Computed values

| Compound | Method | Shortest Mo–Mo interatomic distance [Å] |
|---|---|---|
| Σ9 (114)[1-10] symmetric tilt grain boundary in bcc Mo | DFT-r2SCAN | 2.55 |